DFT results

AlN, sulfur substituting for nitrogen (SN), charge 0, spin 1/2, about Cs symmetry, nucleus: N with 4 Al at 1.85 to 1.90 Å, 3.29 Å from the atom with the most spin by DD-PBE0 on HSE06 geometries → isotropic ¹⁴N hyperfine coupling a 31.7 MHz, axial ¹⁴N hyperfine coupling b (A∥ = a + 2b) 2.03 MHz, quadrupole coupling eQVzz/h of ¹⁴N -0.21 MHz, net spin on the atom (in its Voronoi cell) 0.058 electrons
a-GaZnO (Ga:Zn = 2:1), Ga atom (neighbours O at 1.88, 1.90, 1.98 and 2.01 Å; H at 1.65 Å; nearest metal Ga at 2.95 Å; 1.65 Å from the defect) at an O vacancy holding two H (charge +2; as one H on metal and a hydroxyl; the missing O was bonded to 2 Ga and 1 Zn; nearest metals Zn at 1.7 Å, Ga at 1.8 Å, Ga at 3.1 Å, Ga at 3.3 Å and Ga at 3.3 Å) by LAK on r2SCAN geometries (remark: such values missed their lab check; a learned potential made the glass; includes a lasting rearrangement of the glass) → quadrupole coupling C_Q of ⁷¹Ga -11.4 MHz, field-gradient asymmetry η 0.46
isolated Pd adatom on Ir(111) by RPBE (remark: the same calculation in r2SCAN+rVV10 missed its lab check on barriers) → hopping diffusion barrier in the easiest direction 0.163 eV
bare InP(110), band of the In-Cl stretch of Cl bonded to In (one mode per cell) at the reacting site after the step MoO2Cl2 → MoO2Cl* + Cl*, cell area 1.5 nm² by PBEsol (remark: the product may have lower forms) → harmonic wavenumber 319 cm-1